HSE06 hybrid DFT gives the (110) surface of Pt5Al in P4/mmm (5.9 Å film) a theoretical Eg of 0.0 eV. HISS predicts that the (001) surface of Ti8In in I4/mmm (7.8 Å film) has a vacuum work function of 3.7 eV. r2SCAN meta-GGA predicts that Ni substituting for Zr in ZrO2 in P42/nmc (1 in 8) has a M_tot per cell of 4 Bohr magnetons and a largest single-site spin moment (m_max) of 2.038 Bohr magnetons. r2SCAN meta-GGA predicts that the (010) surface of Zr3MoRu2Si3 in Amm2 (11.8 Å film) has a surface formation energy of 2.6 J m⁻². HSE06 hybrid DFT gives a neutral V_In center (site 1 of 4) in In7As2Sb5 in #12 (supercell size: 42 atoms, reference: pure elements) (remark: doubtful: it includes the strain energy of another functional's geometry) a formation energy of 0.1 eV. r2SCAN meta-GGA gives a (11-20) slab of intermetallic Ag3Al in #187 (film thickness 5.8 Å) a surface formation energy of 1.1 J m⁻². DFT-LDA predicts that an Y_La center in LaCo2BP in #107 (1 out of 5) (remark: doubtful: it includes the strain energy of another functional's geometry) has a substitutional energy of -0.1 eV. BEEF-vdW predicts that a neutral Ru-on-Ta antisite in TaRuPtPd in Pmmm (32-atom cell) has a DOS within ~0.4 eV of EF of 0.827 states/eV per atom. vdW-DF3-opt2 predicts that Au substituting for Pt (site 1 of 5) in VPt14Zn in P4/mmm (1 in 28) (remark: doubtful: it includes the strain energy of another functional's geometry) has a substitutional energy of 0.0 eV. r2SCAN meta-GGA gives Bi substituting for Cd in CdIn2O4 in I41/amd (1 in 4) a lattice constant a of 6.567 Å, a unit-cell parameter c of 9.275 Å, an average distance from the impurity site to the 4 nearest atoms of 2.250 Å and a relative change in mean atomic volume of 2.707 %. DFT (PBEsol) gives the scandium sulfide Sc4S in #166 a bulk elastic modulus of 65 GPa. r2SCAN+D3(BJ) predicts that a Sn_Ga center in intermetallic SrZn3Ga in #107 (1 out of 5) has a substitutional energy of -0.2 eV. DFT (PBEsol) gives intermetallic SrCa2Zn3 in #123 (remark: without LO-TO splitting) a highest optical phonon frequency at Γ of 172 1/cm. r2SCAN+rVV10 gives TaVPt4Ni2 in C222 a magnetic moment per atom of 0.1 μB per atom. SevenNet-l3i5 (machine-learned potential) gives Fe4AsPO11 in #1 (remark: not the ground state) a volume per atom of 11 Å^3/atom. HISS predicts that vanadium substituting for Hf in a sheet of Hf3S4Se2 (1 out of 12) (remark: doubtful: the cell isn't fully relaxed) has an E_vac − E_CBM of 5.4 eV.